crystal & symmetry & theory & density [g/cm³] & energy above competing phases [meV/atom] & cohesive energy [eV/atom] & states at Fermi level [per eV per atom] \\
\hline
NiCoFe$_{2}$ & P4/mmm, No. 123 & r2SCAN meta-GGA & 8.33 & 71 & 4.77 & 0.85 \\